With DFT (r2SCAN), we obtain for intermetallic SrYAg2 [P4/mmm, tetragonal] a C11 of 64.0 GPa, a C12 of 38.0 GPa, a C13 of 32.1 GPa, a C33 of 75.1 GPa, a C44 of 18.5 GPa and a C66 of 25.6 GPa.
Calculations on Ca4HoO10B3 [Cm, monoclinic] with DFT (r2SCAN) yield an electron DOS effective mass of 0.66 mₑ, an effective density of states in the conduction band at 300 K of 1.3e+19 per cm³, a CB1–CB2 separation of 0.76 eV, a hole mass of 4.1 mₑ, a m_dh* of 5.1 mₑ and an effective valence band density of states (300 K) of 2.9e+20 per cm³.
Calculations on C15H15N3O5Zn [P-1, triclinic] with r2SCAN+rVV10 shifted to the HSE06 gap yield an optical absorption edge at 1 μm⁻¹ (direct transitions only) of 4.06 eV, a calculated optical absorption onset relative to E_g of 0.06 eV, an optical absorption edge at 10 μm⁻¹ (direct transitions only) of 4.13 eV, a linear absorption coefficient (direct transitions, 589 nm) of 0.00 per μm and a maximum theoretical PV efficiency for a 0.5-micrometer-thick absorber (direct absorption only) of 0.0 %.
Calculations on LiC5H3O2N4·2H2O [P1, triclinic] with r2SCAN+rVV10 yield an electron DOS effective mass of 3.3 mₑ, an effective density of states in the conduction band at 300 K of 1.5e+20 per cm³, a CB1–CB2 separation of 1.04 eV, a hole mass of 8.5 mₑ, a m_dh* of 7.5 mₑ and an effective valence band density of states (300 K) of 5.2e+20 per cm³.
With hybrid DFT (HSE06), we obtain for CrHfF6 [I4/mmm] a calculated band-gap energy of 3.89 eV.
Calculations on CuAl2-type NiTa2 with DFT (r2SCAN) yield a Fermi-level density of states g(E_F) in the presence of SOC of 0.88 per eV per atom and an E_coh (SOC) of 6.79 eV per atom.
With DFT (r2SCAN), we obtain for Zr2Cu3 [P4/nmm] a density of states at the Fermi energy of 0.34 per eV per atom.
Calculations on Na3Dy3HfS8 (sodium dysprosium hafnium sulfide) [R-3m, rhombohedral] with hybrid DFT (HSE06) (remark: 4f levels left out) yield a calculated band-gap energy of 2.85 eV.
With DFT (r2SCAN), we obtain for intermetallic YMgRh2 [Fm-3m, cubic] a shear modulus μ of 50.6 GPa, a Young's modulus of 133 GPa, a Poisson ratio (ν) of 0.31, a mass per unit volume of 7.62 g/cm^3, a bulk modulus under hydrostatic loading of 119 GPa and a universal anisotropy of 0.00.
Calculations on PtPb3Bi [P42/mnm] with r2SCAN+rVV10 yield a Drude plasma energy ħΩ_p of 3.94 eV, a root-mean-square Fermi velocity of 6.35 ×10⁵ m/s, a resistivity–mean free path product (ρλ) of 21.8 ×10⁻¹⁶ Ω m², a lowest plasma frequency ω_p of 3.44 eV, a maximum plasma energy ħω_p of 4.79 eV and a ρλ product along the best axis of 14.8 ×10⁻¹⁶ Ω m².
With r2SCAN+rVV10, we obtain for intermetallic Rb2KAu3Bi2 [R-3m, rhombohedral] an energy above hull (E_hull) of 25 meV per atom, a cohesive energy per atom of 2.78 eV per atom, a mass per unit volume of 7.80 g/cm^3 and a formation enthalpy with spin-orbit coupling of -0.357 eV per atom.
Calculations on intermetallic Ra2Au [Pnnm, orthorhombic] with DFT (r2SCAN) yield a ρλ product along the least favorable axis of 48.5 ×10⁻¹⁶ Ω m².
Calculations on Sr2Cu4SnGe3 (strontium copper tin germanide) [P-4m2, tetragonal] with DFT (r2SCAN) yield a bare Drude plasma energy of 5.45 eV, a minimum unscreened ħω_p over polarizations of 4.60 eV, an energy of the lowest plasmon mode of 13.34 eV, a plasmonic figure of merit −ε′/ε″ at 633 nm of 0.97, a solar absorptance α_s (opaque) of 37 % and a daylight transmission at 10 nm thickness of 51 %.
Calculations on FrF5 (francium fluoride) [C2/c, monoclinic] with r2SCAN shifted to the HSE06 gap yield a calculated optical absorption onset relative to E_g of 0.10 eV, an optical absorption edge at 10 μm⁻¹ (direct transitions only) of 2.59 eV, a linear absorption coefficient (direct transitions, 589 nm) of 0.00 per μm and a maximum theoretical PV efficiency for a 0.5-micrometer-thick absorber (direct absorption only) of 13.3 %.
Calculations on intermetallic CaAuAl [P-62m, hexagonal] with DFT (r2SCAN) yield a calcium 3d density of states at the Fermi energy per eV per calcium atom of 0.53, a gold 5d density of states at the Fermi energy per eV per gold atom of 0.086 and an aluminum 3p density of states at the Fermi energy per eV per aluminum atom of 0.57.
Calculations on CsCmTe4 [P4/nbm, tetragonal] with r2SCAN+rVV10 yield a calculated band-gap energy of 0.55 eV.
With DFT (r2SCAN), we obtain for intermetallic TiNb3Mo [Cm, monoclinic] a titanium 3d density of states at the Fermi energy per eV per titanium atom of 1.35, a niobium 4d density of states at the Fermi energy per eV per niobium atom of 0.92 and a molybdenum 4d density of states at the Fermi energy per eV per molybdenum atom of 0.66.
Calculations on Zn4Cu5Te3O18 [C2/c, monoclinic] with DFT (r2SCAN) yield an electron effective mass along b of 7.3 mₑ and an electron effective mass at 18° from the a axis of 44 mₑ.
Calculations on AgCo2F6 (silver cobalt fluoride) [P-1, triclinic] with r2SCAN+U yield an E_form of -1.99 eV per atom.
Calculations on CeCd2I8 (cerium cadmium iodide) [C2/m, monoclinic] with r2SCAN+rVV10 yield a Cd-site V_zz of -8.13 ×10²¹ V/m² and a (V_xx − V_yy)/V_zz at the Cd site of 0.34.
Calculations on Mg4Ir7Si6 [Im-3m] with DFT (r2SCAN) yield a mean Bader atomic volume of magnesium of 5.3 Å^3, a mean Bader atomic volume of iridium of 21.4 Å^3 and a mean Bader atomic volume of silicon of 13.5 Å^3.
With DFT (r2SCAN), we obtain for CaNiZnSi2 (calcium nickel zinc silicide) [I-4m2, tetragonal] a σ_abs/V for a small spherical nanoparticle in water at λ = 400–700 nm of 13 μm²/μm³ and a σ_abs/V for a small spherical nanoparticle in water at λ = 700–1350 nm of 11 μm²/μm³.
Calculations on CdC4O4·2H2O [P21/c, monoclinic] with r2SCAN+rVV10 yield a conduction-band effective mass of 0.96 mₑ.
With r2SCAN+rVV10, we obtain for NiCo3Se8 (nickel cobalt selenide) [C2/m, monoclinic] a magnetization M of 0.00 μ_B/atom.
Calculations on CdPb2O2IBr [Cm, monoclinic] with r2SCAN with spin–orbit coupling yield a spin-splitting energy ΔE (VB) of 60 meV, a valence-band spin-splitting constant of 0.50 eV Å and a spin splitting of the conduction band of 21 meV.
Calculations on K2Co2PaO6 (potassium cobalt protactinium oxide) [P1, triclinic] with r2SCAN+U shifted to the HSE06 gap yield a RI (λ = 589 nm, ⊥ ab plane) of 1.89, a refractive index n_b at 589 nm of 2.10 and a refractive index at 589 nm in a direction 31° from the a axis of 2.10.
With DFT (r2SCAN), we obtain for intermetallic Nb3Mo4 [R-3, rhombohedral] an ε_1 at 633 nm of -3.1 and an ε″(633 nm) of 22.
Calculations on Sc2Au8Al [Immm] with DFT (r2SCAN) yield an interband part of Im ε(ω) at a photon energy of 3 eV of 10 and an interband part of Im ε(ω) at a photon energy of 5 eV of 7.0.
Calculations on intermetallic Li2Sr3In [P-3m1, trigonal] with DFT (r2SCAN) yield an In-site V_zz of 2.11 ×10²¹ V/m², a (V_xx − V_yy)/V_zz at the In site of 0.00, a magnitude of e²qQ/h at the In site of 39.4 MHz and a highest nuclear quadrupole resonance frequency of indium of 6.56 MHz.
Calculations on BaCe2ZnN4 [Cmcm] with DFT (r2SCAN) yield a ⟨q_Bader⟩(Ba) of 1.41 e, a ⟨q_Bader⟩(Ce) of 2.01 e, a ⟨q_Bader⟩(Zn) of 0.93 e and a ⟨q_Bader⟩(N) of -1.59 e.
With r2SCAN+rVV10, we obtain for CsRbReS4 (cesium rubidium rhenium sulfide) [P21/m, monoclinic] a Drude plasma energy ħΩ_p of 0.67 eV, a root-mean-square Fermi velocity of 1.08 ×10⁵ m/s, a resistivity–mean free path product (ρλ) of 129 ×10⁻¹⁶ Ω m², a lowest plasma frequency ω_p of 0.49 eV, a maximum plasma energy ħω_p of 0.86 eV and a ρλ product along the best axis of 85.0 ×10⁻¹⁶ Ω m².
Calculations on C24H24N6O8S2Zn [P-1, triclinic] with r2SCAN+rVV10 yield a shortest Zn–O distance of 2.12 Å.